Calculated properties

Ta2N (space group P-31m), Sn migration by the interstitial mechanism | PBEsol on r²SCAN geometries (remark: not checked against measurements) | migration barrier (within the (001) plane): 1.39 eV | migration barrier (in all three dimensions): 2.91 eV | solution energy at the highest saddle (against bulk Sn): 10.41 eV
the Al adatom on Al-terminated D022 Al3Ta(001), ideal cut, lowest-energy termination | PBEsol (remark: the same calculation in r2SCAN missed its lab check on pure metals' adatoms; this ideal face wouldn't be stable in equilibrium) | migration barrier: 0.89 eV | migration barrier counted from the lowest metastable state on its path: 0.80 eV